Computed values

GAM gives the Ba-Zn-Ag-Al compound Ba₄ZnAg₂Al (Pmm2) (remark: doubtful: it includes the strain energy of another functional's geometry) an E_mix (ref. Ba₄Zn₃Al and Ba₄Ag₃Al, both Pmm2) of 11.94 meV atom⁻¹.